Calculated properties

olivine lithium ferrophosphate; r2SCAN+U; rms displacement at 298 K (Li, a) 0.144 Å; rms displacement at 298 K (Li, b) 0.124 Å; rms displacement at 298 K (Li, c) 0.124 Å; rms displacement at 298 K (Fe, a) 0.075 Å; rms displacement at 298 K (Fe, b) 0.073 Å; rms displacement at 298 K (Fe, c) 0.080 Å
triclinic Al2ZnTeSe3 [P1, #1]; r2SCAN and r2SCAN+rVV10 (remark: signs depend on the cell's orientation); Pockels coefficient (r13) 0.09 pm/V; Pockels coefficient (r12) 0.08 pm/V; Pockels coefficient (r43) -0.08 pm/V; Pockels coefficient (r21) -0.02 pm/V; Pockels coefficient (r61) 0.01 pm/V; Pockels coefficient (r32) 0.01 pm/V
monoclinic PrKP4O12 [P21, #4]; DFT-r2SCAN; elastic constant (C11) 83.7 GPa; elastic constant (C12) 15.9 GPa; elastic constant (C13) 35.2 GPa; elastic constant (C22) 89.8 GPa; elastic constant (C23) 27.8 GPa; elastic constant (C33) 96.5 GPa
monoclinic Cd2OS [Cm, #8], calculated at 300 K; DFT-r2SCAN; lattice thermal conductivity within one 100 nm grain (a) 2.4 W/(m K); lattice thermal conductivity within one 100 nm grain (b) 3.8 W/(m K); lattice thermal conductivity within one 100 nm grain (c) 2.6 W/(m K)
hexagonal LuScO3 (lutetium scandium oxide) [P63cm, #185]; DFT-r2SCAN; elastic constant (C11) 261 GPa; elastic constant (C12) 134 GPa; elastic constant (C13) 110 GPa; elastic constant (C33) 287 GPa; elastic constant (C44) 87.3 GPa
monoclinic La2NSeF [C2/m, #12], free carriers (electrons); HSE06 + SOC; Seebeck coefficient at 600 K (doping 1e+18 per cm³) -645 μV/K; Seebeck coefficient at 600 K (doping 1e+19 per cm³) -448 μV/K; Seebeck coefficient at 600 K (doping 1e+20 per cm³) -259 μV/K; Seebeck coefficient at 600 K (doping 1e+21 per cm³) -110 μV/K
LiVO(PO4) [Pnma], at 300 K; r2SCAN+U; lattice thermal conductivity (a) 2.7 W/(m K); lattice thermal conductivity (b) 4.9 W/(m K); lattice thermal conductivity (c) 3.4 W/(m K)
monoclinic Li3ScB2O6 [P21/c, #14], free carriers (electrons); HSE06 + SOC; highest power factor over relaxation time (300 K) 9.4 ×10¹⁰ W/(m K² s); highest power factor over relaxation time (600 K) 18 ×10¹⁰ W/(m K² s); highest power factor over relaxation time (900 K) 20 ×10¹⁰ W/(m K² s)
rock-salt lead polonide, hole carriers; r2SCAN + SOC (remark: The undoped crystal's own electrons and holes change the coefficient by 10 μV/K or more up to 10¹⁹ per cm³ at 300 K, up to 10²⁰ at 600 K and up to 10²⁰ at 900 K, and the second set's often at heavier doping and lower temperature too. Those values hang on the overlap, and on giving electrons and holes the same relaxation time. r2SCAN can close a real gap. HSE06 gives these bands no gap); Seebeck coefficient at 900 K (doping 1e+18 per cm³) 36 μV/K; Seebeck coefficient at 900 K (doping 1e+19 per cm³) 41 μV/K; Seebeck coefficient at 900 K (doping 1e+20 per cm³) 86 μV/K; Seebeck coefficient at 900 K (doping 1e+21 per cm³) 93 μV/K
tetragonal BiCa2Ba2SbS [I4mm, #107]; HSE06 + SOC; undoped carriers of each sign (300 K) 1.3e+14 per cm³; undoped carriers of each sign (600 K) 9.2e+16 per cm³; undoped carriers of each sign (900 K) 1.2e+18 per cm³
orthorhombic SmBS3 [Pna21, #33], calculated at 300 K; DFT-r2SCAN; lattice thermal conductivity 1.6 W/(m K); isotopically pure lattice thermal conductivity 1.6 W/(m K); lattice thermal conductivity in 100 nm grains 1.2 W/(m K); lattice thermal diffusivity 0.94 mm²/s; isochoric heat capacity 1.70 MJ/(m³ K); heat capacity weighted anharmonic linewidth percent of frequency 2.8
Ba3(BO3)2 [R-3c], holes; r2SCAN + SOC (remark: The holes are so heavy that they may hop rather than move in bands, which the calculation assumes); Seebeck coefficient at 600 K (doping 1e+18 per cm³) 920 μV/K; Seebeck coefficient at 600 K (doping 1e+19 per cm³) 722 μV/K; Seebeck coefficient at 600 K (doping 1e+20 per cm³) 523 μV/K; Seebeck coefficient at 600 K (doping 1e+21 per cm³) 324 μV/K
hexagonal KAs4O6I [P6/mmm, #191]; DFT-HSE06; electronic permittivity 3.98; refractive index 2.00; birefringence 0.372; reflectance below the gap 0.110; electronic polarisability 25.8 Å³ per formula unit
Mn3Cr3O8 [C2/m]; r2SCAN+U; rms displacement at 298 K (O, a) 0.073 Å; rms displacement at 298 K (O, b) 0.071 Å; rms displacement at 298 K (O, c) 0.071 Å
triclinic Fe2Pb3F12 [P-1, #2]; r2SCAN+U (remark: without LO-TO splitting); highest zone-center phonon frequency 583 cm-1
luzonite-type GaIn3As4 [P-43m, #215]; r2SCAN + SOC (remark: The undoped crystal's own electrons and holes change the coefficient by 10 μV/K or more up to 10¹⁸ per cm³ at 300 K, up to 10¹⁹ at 600 K and up to 10¹⁹ at 900 K, and the second set's often at heavier doping and lower temperature too. Those values, of which some even have their sign reversed, hang on the gap, and on giving electrons and holes the same relaxation time. r2SCAN usually makes a gap too narrow. HSE06 gives these bands a gap of 0.48 eV); undoped Seebeck coefficient (300 K) -241 μV/K; undoped Seebeck coefficient (600 K) -130 μV/K; undoped Seebeck coefficient (900 K) -99 μV/K